DFT results

Compound  Symmetry  Case  Method  Remark  Result  experiment
B2 NiAl  Pm-3m  -1% uniaxial strain along [111]  GGA-PBE  -  density of states N(E) averaged over approximately EF ± 0.2 eV 0.421 states/eV per atom; average Fermi velocity 7.291 10⁵ m/s; strain-induced change in total energy 1.145 meV/atom; uniaxial stress (+ tensile, − compressive) -2.976 GPa  -
rhombohedral InCuS2  R-3m  -  r2SCAN meta-GGA  doubtful  density of states N(E) averaged over approximately EF ± 0.2 eV 0.253 states/eV per atom  -
B2 RhAl  Pm-3m  -  DFT-LDA  -  density of states N(E) averaged over approximately EF ± 0.2 eV 0.273 states/eV per atom; average Fermi velocity 5.664 10⁵ m/s; direction-averaged Drude plasma frequency 4.951 eV; product of resistivity and electron mean free path, averaged over directions 16.81 10⁻¹⁶ Ω m²  -
hexagonal MoPF  P-6m2  -  rev-vdW-DF2  doubtful  density of states N(E) averaged over approximately EF ± 0.2 eV 1.095 states/eV per atom  -
Si3CSn2  P3m1  at 4 GPa  GGA-PBE  -  density of states N(E) averaged over approximately EF ± 0.2 eV 0.304 states/eV per atom  -
orthorhombic FeCo  Pmm2  -2% biaxial strain in the (001) plane  GGA-PBEsol  -  density of states N(E) averaged over approximately EF ± 0.2 eV 0.928 states/eV per atom; spin polarization near the Fermi level -58.93 %; largest local spin magnetic moment μ_spin 2.563 μ_B; direction-averaged in-plane stress σip (positive for tension) -9.502 GPa  unstrained FeCo (CuZn type, Pm-3m): ordered moment 3 μB (for Fe, ordered state)
HfZrSiGe  Pm  +2% biaxial strain in the (001) plane, other dimensions held  r2SCAN meta-GGA  -  density of states N(E) averaged over approximately EF ± 0.2 eV 0.306 states/eV per atom; strain-induced change in total energy 14.20 meV/atom; direction-averaged in-plane stress σip (positive for tension) 6.208 GPa  -
PdCoGe  P63/mmc  -  DFT-LDA  not the ground state  density of states N(E) averaged over approximately EF ± 0.2 eV 0.812 states/eV per atom; spin polarization near the Fermi level -25.07 %; largest local spin magnetic moment μ_spin 0.423 μ_B  -
tetragonal Al2CuNi  P4/mmm  +3% biaxial strain in the (001) plane  GGA-PBEsol  -  density of states N(E) averaged over approximately EF ± 0.2 eV 0.258 states/eV per atom; average Fermi velocity 8.827 10⁵ m/s; strain-induced change in total energy 9.549 meV/atom; direction-averaged in-plane stress σip (positive for tension) 4.148 GPa  -
TaC  P63mc  -  revPBE  -  density of states N(E) averaged over approximately EF ± 0.2 eV 0.354 states/eV per atom  -
Pt2Se3Te  P3m1  -2.4% biaxial strain in the (0001) plane, other dimensions held  rev-vdW-DF2  -  density of states N(E) averaged over approximately EF ± 0.2 eV 0.532 states/eV per atom; strain-induced change in total energy 11.99 meV/atom; direction-averaged in-plane stress σip (positive for tension) -3.804 GPa  -
trigonal VMoSSe3  P3m1  +2% biaxial strain in the (0001) plane  GGA-PBE  -  density of states N(E) averaged over approximately EF ± 0.2 eV 0.326 states/eV per atom; spin polarization near the Fermi level -53.79 %; largest local spin magnetic moment μ_spin 0.695 μ_B  -
orthorhombic ordered LaAl1.5In0.5  Pmm2  -2% biaxial strain in the (001) plane  GGA-PBEsol  -  density of states N(E) averaged over approximately EF ± 0.2 eV 0.526 states/eV per atom; strain-induced change in total energy 8.598 meV/atom; direction-averaged in-plane stress σip (positive for tension) -2.873 GPa  -
face-centered cubic Ag  -  +3.6% uniaxial strain along [110]  DFT-LDA  doubtful: the differences between the cells may be largely numerical noise or rounding  density of states N(E) averaged over approximately EF ± 0.2 eV 0.259 states/eV per atom; average Fermi velocity 14.33 10⁵ m/s  -
SnZrSe4  -  sheet, -1.6% biaxial strain in its plane  revPBE  -  density of states N(E) averaged over approximately EF ± 0.2 eV 0.189 states/eV per atom  -
monoclinic Mo2O3S3  C2/m  -  TPSS  -  density of states N(E) averaged over approximately EF ± 0.2 eV 0.335 states/eV per atom  -
monoclinic ordered Zr0.5Ti0.5Si0.5Ge0.5  Pm  at 12 GPa  MS2  -  density of states N(E) averaged over approximately EF ± 0.2 eV 0.448 states/eV per atom  -
NbS2  -  sheet  GFN1-xTB (tight binding)  -  density of states N(E) averaged over approximately EF ± 0.2 eV 1.173 states/eV per atom  -
tetragonal PdIr2  I4/mmm  -1.5% uniaxial strain along [001]  RPBE  -  density of states N(E) averaged over approximately EF ± 0.2 eV 1.292 states/eV per atom  -
monoclinic ordered Ta0.5Nb0.5Al3  C2/m  -  GGA-PBEsol  -  density of states N(E) averaged over approximately EF ± 0.2 eV 0.136 states/eV per atom  -
tetragonal ordered Hf0.2Ti0.8N  I4/m  -1.5% biaxial strain in the (100) plane  WC  -  density of states N(E) averaged over approximately EF ± 0.2 eV 0.435 states/eV per atom  -
tetragonal Nb2Ta2HfN5  I4mm  -  revTPSS  -  density of states N(E) averaged over approximately EF ± 0.2 eV 0.351 states/eV per atom  -
tetragonal Ni2LaGe2  I4/mmm  -  GGA-PBE  -  density of states N(E) averaged over approximately EF ± 0.2 eV 0.787 states/eV per atom  -
tetragonal MoHfS5  I4mm  on the lattice of VMoS5  GGA-PBEsol  -  density of states N(E) averaged over approximately EF ± 0.2 eV 0.492 states/eV per atom  -